- Au-Al compound Au2Al (Pnma), (100)-oriented surface, 6.8 Å thin film: DFT (PBEsol) ⟨dNN⟩ 2.569 Å, film thickness (nucleus to nucleus) 5.137 Å, minimum distance between any two atoms 2.488 Å
- Zr3As2 (Pnma), (001) surface, 10.1 Å film: r2SCAN meta-GGA ⟨dNN⟩ 2.714 Å, film thickness (nucleus to nucleus) 8.837 Å, minimum distance between any two atoms 2.665 Å
- hafnium iridium silicide Hf2IrSi2 (P4/mbm), (100)-oriented surface, 12.4 Å thin film: r2SCAN meta-GGA ⟨dNN⟩ 2.540 Å, film thickness (nucleus to nucleus) 11.42 Å, minimum distance between any two atoms 2.381 Å
- Y-Sc-Ir-Zn compound YScIrZn, thin (110)-oriented layer, ca. 10 Å thick, outermost scandium exchanged for zirconium: DFT (PBEsol) ⟨dNN⟩ 2.707 Å, thickness between the outermost atoms 7.948 Å, shortest interatomic distance between a substituted site and the remainder of the film 2.619 Å